{"compound": "SnGe2O6", "space_group": "C222", "system": "using the Ti2SnO6 cell parameters", "method": "DFT-PBEsol", "K0 [GPa]": 56}
{"compound": "Cd3S2Se", "space_group": "P3m1", "system": "at 3 GPa", "method": "Stillinger-Weber (force field)", "K0 [GPa]": 67}